{"formula": "the gas-phase dissociation BCl2(OSiH3) → BCl2 + SiH3O", "xc": "PBE0-D3(BJ)//ωB97X-D3(BJ)", "remark": "not checked against measurements", "bond dissociation energy at 0 K [eV]": 6.19}